Q: What does r2SCAN give for ordered Mg0.5Zn0.5O [P4/nmm] (under uniaxial strain of -1.5% in the [100] direction)?
A: The energy difference ΔE with respect to the unstrained lattice is 1.878 meV/atom and the stress along the uniaxial loading direction (positive for tension) is -4.149 GPa.

Task: estimate the PET-OMat-S+D3(BJ) (machine-learned potential) result for SrCdAsI [R-3m] (+2% isotropic strain within the (0001) plane).
Answer: energy difference ΔE with respect to the unstrained lattice 4.939 meV/atom and avg. in-plane stress (+ = tension) 1.202 GPa

Q: What does SevenNet-l3i5 (machine-learned potential) give for β-tin (under uniaxial strain of +1.5% in the [100] direction)?
A: The energy difference ΔE with respect to the unstrained lattice is 0.952 meV/atom and the stress along the uniaxial loading direction (positive for tension) is 0.707 GPa.

Task: estimate the rigid-ion Morse (force field) result for 2H-ScCuO2 (under uniaxial strain of +1% in the [0001] direction).
Answer: energy difference ΔE with respect to the unstrained lattice 1.838 meV/atom and stress along the uniaxial loading direction (positive for tension) 4.594 GPa

Q: What does r2SCAN+rVV10+SOC give for pyrochlore lutetium titanate (under uniaxial strain of +0.5% in the [001] direction)?
A: The energy difference ΔE with respect to the unstrained lattice is 0.281 meV/atom and the stress along the uniaxial loading direction (positive for tension) is 1.598 GPa.

Task: estimate the MACE-MPA-0+D3(BJ) (machine-learned potential) result for Ba2SrCaO4 [P2/m] (sheared by +3.6% between the [100] and [010] axes).
Answer: energy difference ΔE with respect to the unstrained lattice 3.421 meV/atom and shear component of the stress tensor 1.667 GPa

Task: estimate the HSE06 result for YScAu2Ge2 [P3m1] (-0.8% isotropic strain within the (0001) plane).
Answer: energy difference ΔE with respect to the unstrained lattice 2.111 meV/atom and avg. in-plane stress (+ = tension) -2.120 GPa

Task: estimate the r2SCAN result for Cs4TlCl5 [I4] (under uniaxial strain of +1.2% in the [100] direction).
Answer: energy difference ΔE with respect to the unstrained lattice 0.348 meV/atom and stress along the uniaxial loading direction (positive for tension) 0.228 GPa

Task: estimate the r2SCAN+D3(BJ)-ATM result for BaZrO3 (barium zirconate) [I4/mcm] (sheared by +1.5% between the [110] and [001] axes).
Answer: energy difference ΔE with respect to the unstrained lattice 0.904 meV/atom and shear component of the stress tensor 1.336 GPa

Q: What does PBEsol give for Ga4Al3PAs6 [R3m] (under uniaxial strain of +3% in the [0001] direction)?
A: The energy difference ΔE with respect to the unstrained lattice is 8.053 meV/atom and the stress along the uniaxial loading direction (positive for tension) is 3.833 GPa.

Task: estimate the r2SCAN result for ordered PbGe0.5Sn0.5 [P3m1] (-1.6% isotropic strain within the (0001) plane) (remark: doubtful).
Answer: energy difference ΔE with respect to the unstrained lattice 4.334 meV/atom

Q: What does rev-vdW-DF2 give for Rb2CdF2I2 [I4/mmm] (-1.5% biaxial strain in the (001) plane)?
A: The energy difference ΔE with respect to the unstrained lattice is 2.720 meV/atom and the avg. in-plane stress (+ = tension) is -1.050 GPa.